Computed values

* regular Si atom (as a self-trapping site) near the interface of monoclinic HfO2(001) on amorphous SiO2, 0.6 Å into the amorphous SiO2 from interface 1, at a site bonded to 4 O, Fermi level at the VBM of monoclinic HfO2: r2SCAN (remark: one site in one model; includes a wider rearrangement of the stack; not checked against measurements) formation energy referenced to the neutral as-built site, charge state -2 8.78 eV
* regular O atom (as a self-trapping site) near the interface of amorphous HfO2 on amorphous In3GaZn2O8, 5.3 Å into the amorphous HfO2 from interface 2, at a site bonded to 2 Hf, Fermi level at the VBM of amorphous In3GaZn2O8: r2SCAN (remark: one site in one model; the carrier is trapped on other atoms nearby; not checked against measurements) formation energy referenced to the neutral as-built site, charge state +1 0.04 eV
* a regular Si-Si bond near the interface of SiO2 on Si(001) under 1.5% biaxial compression, 1.5 Å into the Si from interface 1, at a site bonded to 1 O + 3 Si, Fermi level at the VBM of Si: HISS (remark: one site in one model; not checked against measurements) formation energy referenced to the neutral as-built site, charge state +2 1.00 eV
* regular As-As bond near the Al2O3/As-terminated In0.5Ga0.5As(001) interface, 1.2 Å into the In0.5Ga0.5As from interface 1, the upper As-terminated (001) face of In0.5Ga0.5As against Al2O3, at a site bonded to 1 As + 1 Ga + 1 In, Fermi level at the VBM of In0.5Ga0.5As: HSE06 (remark: one site in one model; not checked against measurements) formation energy referenced to the neutral as-built site, charge state +2 0.37 eV, formation energy referenced to the neutral as-built site, charge state +1 0.18 eV, formation energy referenced to the neutral as-built site, charge state 0 0.00 eV